First-principles data

PBE run on orthorhombic Y₇FeGe (Immm, no. 71) finished: volumetric mass density = 4.94 g/cm^3, energy relative to competing phases = 80 meV per atom, atomization energy per atom = 4.40 eV per atom, Fermi-level density of states = 1.21 per eV per atom